crystal & case & theory & remark & result \\
\hline
TiO$_{2}$ in its rutile form & (001)-oriented film strained by 25% of its lattice mismatch with IrO$_{2}$, P42/mnm phase & r2SCAN+rVV10 & not checked against measurements & fraction of O character at the top of the valence band 0.98; Ti weight at the conduction band minimum (CBM) 0.97 \\
ZnMe2 adsorbed on Ir(111), with a quarter layer of O in fcc hollows (2×2) & coverage 0.98 per nm², reacted: split into ZnCH3 (on Ir) and CH3 (on Ir), 1 Zn-C bond opened & r2SCAN+rVV10 & - & d$_{min}$(Zn_ads-Ir_surf) 2.59 Å; d$_{min}$(C_ads-Ir_surf) 2.10 Å \\
gaseous OsO3F & name: fluorotrioxoosmium & ωB97M-V//ωB97X-D3(BJ) & not checked against measurements; unsure, as CCSD(T) disagrees & first vertical ionization energy 10.40 eV; AIE 9.74 eV; vertical EA 2.53 eV \\
gas-phase reaction AlH(N(CH3)2)2 → AlH2(N(CH3)2) + CH3NCH2 & - & r2SCAN-D4//PBE0-D3(BJ) & the same calculation in ωB97M-V missed its lab check & ΔH_298K of reaction 173.1 kJ mol⁻¹ \\